Simulation summary

## CaSO4 in F-43m
r²SCAN results
static dielectric constant: 3.2
expt.: CaSO4 (anhydrite, Cmcm): static permittivity = 6.3 (electromagnetic well-logging value)

## Li2SnTeO6 in R3
MACE-MPA-0+D3(BJ) (machine-learned potential) results
bulk modulus: 137 GPa

## Ge11Si in Cm, +1% biaxial strain in the (010) plane
PBEsol results
theoretical band-gap energy: 0.00 eV

## B2PN, two-dimensional crystal, -0.8% uniaxial strain along a shortest lattice vector
GFN1-xTB (tight binding) results
conduction-band effective mass: 0.54 mₑ

## BaTiO3 (barium titanium oxide) in Amm2, no. 38, -4.5% biaxial strain in the (010) plane
GW (G₀W₀@PBE) results
theoretical smallest valence-to-conduction band gap at the same k-point: 4.177 eV
expt.: unstrained BaTiO3 (tetragonal, P4mm): smallest direct gap = 3.13 eV (single crystal, 298 K, from k^2 extrapolation, optical absorption edge)

## Ti3AlC in Pm-3m
SevenNet-l3i5 (machine-learned potential) results
lowest ω_opt(Γ) (< 0 if imaginary): 179.3 cm-1

## WMo2 in Fmmm, no. 69, +1% uniaxial strain along [001]
PET-OMat-S (machine-learned potential) results
elastic strain energy: 1.497 meV per atom
longitudinal stress in uniaxial tension (+) or compression (−): 2.995 GPa

## VZr2CN2 in Immm, no. 71
PET-OMat-S (machine-learned potential) results
lowest ω_opt(Γ) (< 0 if imaginary): 140.0 cm-1

## WMoTe4 in P-6m2
rSCAN results
remark: doubtful: it includes the strain energy of another functional's geometry
heat of formation: -0.21 eV/atom

## Ga3PAsSb in Imm2, no. 44, -1.2% uniaxial strain along [001]
PBEsol results
elastic strain energy: 0.826 meV per atom
longitudinal stress in uniaxial tension (+) or compression (−): -0.870 GPa

## Sn2GeC in I212121, no. 24, +1.2% biaxial strain in the (001) plane
PBEsol results
unit-cell parameter a: 5.623 angstrom
b: 5.778 angstrom
length of lattice vector c: 10.41 angstrom
crystal density: 6.327 g/cm^3
average nearest-neighbour interatomic distance: 2.255 angstrom
shortest Sn nearest-neighbour distance: 2.234 angstrom

## Na2Li2CrO4 in Cmcm, no. 63
PBE+U results
net magnetization: 0.22 μB per atom